| formula | space group | method | volume [Å³/atom] |
|---|---|---|---|
| ZrSc2Ti3Sn3 | Amm2 | HSE06 hybrid DFT | 21.2 |